Computed values

amorphous In-Ga-Zn oxide (In:Ga:Zn = 1:1:2), Ga atom (with a share of the trapped electrons; neighbours O at 1.91, 1.91 and 2.02 Å; nearest metal In at 2.86 Å; 1.4 Å from the defect) at an O vacancy (charge 0; the missing O was bonded to 1 In, 1 Ga and 1 Zn; nearest metals Ga at 1.4 Å, In at 1.8 Å, Zn at 2.4 Å, Zn at 3.2 Å and Zn at 3.3 Å)
functional: LAK on r2SCAN geometries
remark: such values missed their lab check; a learned potential made the glass
C_Q (e²qQ/h) of ⁷¹Ga: -23.7 MHz
quadrupolar asymmetry: 0.70

amorphous In-Ga oxide (In:Ga = 1:2), Ga atom (bonded to 4 O and 1 H; to 5 O without the defect; 1.91 Å from the defect) at an O vacancy holding two H (charge 0; as two H on metals; the missing O was bonded to 4 Ga; nearest metals Ga at 1.6 Å, Ga at 2.1 Å, Ga at 2.3 Å, Ga at 2.3 Å and Ga at 3.2 Å)
functional: DFT (r2SCAN)
remark: such values missed their lab check; a learned potential made the glass
C_Q (e²qQ/h) of ⁷¹Ga: 15.4 MHz
quadrupolar asymmetry: 0.33

a-InGaZnO4 (cooling rate 3 K/ps), Ga atom (bonded to 4 O at 1.81 to 1.92 Å), defect-free, quenched sample 1
functional: LAK on r2SCAN geometries
remark: such values missed their lab check; a learned potential made the glass; the sign means little, as η is near 1
C_Q (e²qQ/h) of ⁷¹Ga: 14.1 MHz

am-Ga2O3, Ga atom (bonded to 4 O at 1.85 to 1.90 Å) (the higher in coupling of 2 such), defect-free, quenched sample 2
functional: DFT (r2SCAN)
remark: such values missed their lab check; a learned potential made the glass; the sign means little, as η is near 1
C_Q (e²qQ/h) of ⁷¹Ga: 17.0 MHz
quadrupolar asymmetry: 0.91

amorphous oxide with a metal composition of In:Ga:Zn = 1:3:6, Ga atom (bonded to 4 O; 3.88 Å from the defect) at an O vacancy (charge +2; the missing O was bonded to 1 In and 3 Zn; nearest metals Zn at 2.2 Å, In at 2.4 Å, Zn at 2.8 Å, Ga at 3.0 Å and Zn at 3.0 Å)
functional: DFT (r2SCAN)
remark: such values missed their lab check; a learned potential made the glass
C_Q (e²qQ/h) of ⁷¹Ga: -9.4 MHz
quadrupolar asymmetry: 0.65

amorphous In-Ga-Zn oxide (In:Ga:Zn = 2:2:1), Ga atom (bonded to 5 O; to 6 O without the defect; 2.45 Å from the defect) at interstitial H (charge +1; as a hydroxyl; nearest metals Ga at 2.5 Å, Ga at 2.5 Å, In at 2.6 Å, Ga at 2.7 Å and In at 3.1 Å)
functional: DFT (r2SCAN)
remark: such values missed their lab check; a learned potential made the glass
C_Q (e²qQ/h) of ⁷¹Ga: -27.0 MHz
quadrupolar asymmetry: 0.61

indium gallium oxide (amorphous, 3 In per 1 Ga), Ga atom (bonded to 4 O; 3.19 Å from the defect) at interstitial H (charge -1; as a hydroxyl; nearest metals In at 2.5 Å, In at 2.5 Å, In at 2.8 Å, In at 3.0 Å and In at 3.1 Å)
functional: HSE06 on r2SCAN geometries
remark: such values missed their lab check; a learned potential made the glass; it may ionize in a larger cell; metals trap two of the electrons, and in HSE06 such forms are almost never as stable as charge +1; includes a lasting rearrangement of the glass; the sign means little, as η is near 1
C_Q (e²qQ/h) of ⁷¹Ga: 18.6 MHz

gallium zinc oxide (amorphous, 5 Ga per 1 Zn), Ga atom (bonded to 4 O; 2.98 Å from the defect) at interstitial H (charge -1; as H on metal; nearest metals Ga at 1.5 Å, Ga at 1.8 Å, Ga at 3.0 Å, Ga at 3.1 Å and Ga at 3.2 Å)
functional: LAK on r2SCAN geometries
remark: such values missed their lab check; a learned potential made the glass; usually not the lowest form at this charge
C_Q (e²qQ/h) of ⁷¹Ga: 15.6 MHz

amorphous oxide with a metal composition of In:Ga:Zn = 2:3:1, Ga atom (bonded to 5 O; 2.76 Å from the defect) at an O vacancy holding one H (charge +1; as H on metal; the missing O was bonded to 1 In and 2 Ga; nearest metals Ga at 1.7 Å, In at 2.0 Å, Ga at 2.8 Å, Ga at 2.9 Å and Ga at 3.3 Å)
functional: LAK on r2SCAN geometries
remark: such values missed their lab check; a learned potential made the glass
C_Q (e²qQ/h) of ⁷¹Ga: -16.6 MHz

amorphous oxide with a metal composition of In:Ga:Zn = 2:1:2, Ga atom (bonded to 4 O; to 5 O without the defect; 2.19 Å from the defect) at an O vacancy holding one H (charge +1; as H on metal; the missing O was bonded to 1 In, 1 Ga and 2 Zn; nearest metals Zn at 2.0 Å, Zn at 2.0 Å, Ga at 2.2 Å, In at 2.9 Å and Zn at 3.1 Å)
functional: LAK on r2SCAN geometries
remark: such values missed their lab check; a learned potential made the glass; includes a lasting rearrangement of the glass
C_Q (e²qQ/h) of ⁷¹Ga: 47.3 MHz

amorphous oxide with a metal composition of In:Ga:Zn = 1:2:1, Ga atom (bonded to 4 O; 3.94 Å from the defect) at an O vacancy (charge +2; the missing O was bonded to 2 In and 1 Ga; nearest metals Ga at 2.0 Å, In at 2.0 Å, In at 2.9 Å, In at 3.4 Å and Ga at 3.5 Å)
functional: DFT (r2SCAN)
remark: such values missed their lab check; a learned potential made the glass; includes a lasting rearrangement of the glass
C_Q (e²qQ/h) of ⁷¹Ga: 6.8 MHz
quadrupolar asymmetry: 0.39

amorphous oxide with a metal composition of In:Ga:Zn = 1:4:1, Ga atom (bonded to 4 O at 1.84 to 1.87 Å), defect-free, quenched sample 1
functional: r2SCAN with semicore states
remark: such values missed their lab check; a learned potential made the glass
C_Q (e²qQ/h) of ⁷¹Ga: 27.2 MHz